Ti2AlC (P63/mmc), N hopping between interstitial positions, highest saddle point for 3D diffusion, N coordinated by 1 C, host C displaced from lattice sites; r²SCAN; net Bader charge of nitrogen: -1.56 e; Bader atomic volume of nitrogen: 9.9 Å^3
AlN, vacancy–Sc complex (VAl–ScAl), charge -1, spin 1, about Cs symmetry, nucleus: Al with 4 N at 1.87 to 1.89 Å, 1.87 Å from the atom with the most spin, mean of 2 alike; PBEsol on HSE06 geometries (remark: the isotropic part lacks core polarization); a_iso(²⁷Al): -11.9 MHz; axial part b of the aluminum-27 hyperfine interaction (A∥ = A_iso + 2b): 0.42 MHz
hydroxylated β-Ga2O3(010), with 5.8 terminal OH and 5.8 bridging OH per nm², reaction O-H* + ZnEt2 → O-ZnEt* + C2H6 (first ligand exchange), in-plane supercell area of 1.37 nm²; HSE06-D3(BJ)//r²SCAN+rVV10; vacuum-referenced LUMO level of the slab after the step and desorption of any gaseous product: -3.24 eV
acid hydrolysis of the Si–N bond in the SiCN cluster model SiF3-NHSi(CH3)3 by aqueous H3O⁺, associative pathway, 3 additional explicit waters, etchant concentration 1 mol/L; LC-ωPBE-D3(BJ)/SMD//B3LYP-D4 (remark: this method missed its lab check; in ωB97M-V/SMD it lies below a neighboring minimum, so is no barrier from that side; probably too high, as the hydronium must stay beside the bond); ΔG of TS1 for Si-O bond formation at 25 °C with respect to the separate reactants: 51.7 kJ mol⁻¹; relative free energy of the second transition structure (H transfer) at 25 °C, with the sum of the isolated reactants set to zero: 45.1 kJ mol⁻¹